{"formula": "orthorhombic Sc5Ni4Si6(011)", "sg": "Immm, #71", "xc": "r²SCAN", "r2SCAN-calculated energy of nondissociative adsorption of CH4 [eV]": -0.20}
{"formula": "tetragonal CuCd2GaSe4(102)", "sg": "I-42m, #121", "xc": "r²SCAN", "r2SCAN-calculated energy of nondissociative adsorption of CH4 [eV]": -0.12}